DFT results

crystal, space group, system, functional, remark, result
RuSi, Pm-3m, "in uniaxial strain normal to (110), lateral lattice held", r2SCAN, past the first instability in r2SCAN, "in-plane normal stress in the [001] direction at the highest stress (tensile positive, compressive negative) 13.6 GPa; in-plane normal stress σ ⊥ [001] at σ_max (+ for tension) 28.5 GPa; minimum Ru–Si distance at maximum stress among atoms that are neighbors in the unstrained crystal 2.52 Å; length of the longest original Ru–Si bond at the stress maximum 2.89 Å; minimum Ru–Ru distance at maximum stress among atoms that are neighbors in the unstrained crystal 2.91 Å; longest Ru–Ru bond length at peak stress (bonds as defined in the unstrained crystal) 3.23 Å"
CdTe, #216, "under uniaxial strain perpendicular to (110), in-plane lattice parameters fixed", r2SCAN, past the first instability in r2SCAN, "in-plane normal stress in the [001] direction at the highest stress (tensile positive, compressive negative) 3.52 GPa; in-plane normal stress σ ⊥ [001] at σ_max (+ for tension) 1.97 GPa; minimum Cd–Te distance at maximum stress among atoms that are neighbors in the unstrained crystal 2.87 Å; length of the longest original Cd–Te bond at the stress maximum 3.22 Å"
ZrN, #225, "biaxial tension, εxx = εyy, σzz = 0, z ⊥ (100)", r2SCAN, past the first instability in r2SCAN, "in-plane normal stress in the [010] direction at the highest stress (tensile positive, compressive negative) 35.0 GPa; in-plane normal stress σ ⊥ [010] at σ_max (+ for tension) 35.0 GPa; minimum Zr–N distance at maximum stress among atoms that are neighbors in the unstrained crystal 2.18 Å; length of the longest original Zr–N bond at the stress maximum 2.61 Å"